Calculated properties

| formula | case | theory | remark | NQCC C_Q for ¹⁷O [MHz] | EFG asymmetry parameter η |
|---|---|---|---|---|---|
| amorphous InZnO_x (In/Zn = 1/2) | O atom (bonded to 2 In and 2 Zn; 3.45 Å from the defect) at interstitial H (charge -1; as H on metal; nearest metals Zn at 1.7 Å, Zn at 1.8 Å, In at 2.1 Å, Zn at 3.1 Å and Zn at 3.7 Å) | r2SCAN | such values missed their lab check; a learned potential made the glass; usually not the lowest form at this charge | -0.97 | 0.55 |